First-principles data

Calculations on the initial uptake of tetrakis(dimethylamido)zirconium with no inhibitor on bare Mo(110) surface relative to amorphous SiO2 with 4.1 OH nm⁻² (precursor at 10 Pa) with transition-state theory on r2SCAN+rVV10 (no better than guessing on published processes) (remark: this method missed its lab check on sticking probabilities; first steps on ideal surfaces, not a film's selectivity; one patch of a glass that a learned potential made; the slab has a lower form; this approach missed its lab check on selectivity; uptake on Mo(110) may be too high; uptake on SiO2 may be too high) yield a log10 of the uptake rate on Mo(110) over that on SiO2 (150 °C) of 0.0, a log10 of the uptake rate on Mo(110) over that on SiO2 (250 °C) of 0.0 and a log10 of the uptake rate on Mo(110) over that on SiO2 (350 °C) of 0.0.